Calculated properties

PtO2 [P63mc], sheet, 1 layer by HSE06@PBE → IP 8.16 eV
Bi<sub>2</sub>O<sub>2</sub>Te [I4/mmm], neutral Te-on-Bi antisite defect (Te<sub>Bi</sub>), 25-site supercell, all Δμ = 0 relative to the elemental phases by GGA-PBE → defect formation enthalpy ΔH<sub>f</sub> 2.10 eV
Al<sub>6</sub>MoTi(010) slab [C2/m], t<sub>film</sub> = 7.6 Å by GGA-PBE → mean nearest-neighbour distance 2.664 Å, slab thickness d between the centres of the outermost atoms 5.824 Å, minimum nearest-neighbour distance 2.561 Å
Zn<sub>4</sub>S<sub>3</sub>Te(11-20) slab [P3m1], t<sub>film</sub> = 3.9 Å by GGA-PBEsol → IP 5.94 eV
Mg<sub>6</sub>SbAs<sub>3</sub> [Cm], neutral vacancy on the Mg sublattice (V<sub>Mg</sub>) (site 6 of 6), 30-atom simulation cell by mBJ (remark: doubtful) → M<sub>tot</sub> per cell 0.319 μB, maximum local spin moment 0.019 μB
K3Na2Cl5 [Immm], (010) surface, 12.1 Å film by LDA → theoretical minimum direct band gap 4.774 eV
Rb<sub>3</sub>Cs<sub>3</sub>Cl<sub>3</sub>IBr<sub>2</sub> [Cmm2] by GGA-PBEsol → mean clamped-ion dielectric constant 3.055
PdTeSe [P3m1] by PET-OMAD-S (machine-learned potential) → mean atomic volume 21.3 Å3/atom
GaAl<sub>3</sub>Be<sub>2</sub>O<sub>8</sub> [Pm], neutral vacancy on the Al sublattice (V<sub>Al</sub>) (site 1 of 3), 42-site supercell, all Δμ = 0 relative to the elemental phases by GGA-PBEsol (remark: doubtful: it includes the strain energy of another functional's geometry) → defect formation enthalpy ΔH<sub>f</sub> 12.32 eV
wurtzite AlP(10-10) slab [P6<sub>3</sub>mc], t<sub>film</sub> = 13.5 Å by HSE → theoretical band gap E<sub>g</sub> 2.49 eV; vs observed: bulk AlP (F-43m): band gap 2.5 eV (300 K)
Au<sub>2</sub>BrI [Amm2], Te at the Br position (Te<sub>Br</sub>), site fraction 1/8 by PBE+D3(BJ) → ΔE<sub>sub</sub> 0.85 eV
SnGeTiSiO<sub>8</sub> [Imm2] by r²SCAN → theoretical largest eigenvalue gap in the neighborhood of the Fermi level 2.360 eV, theoretical energy gap between occupied and unoccupied states 2.360 eV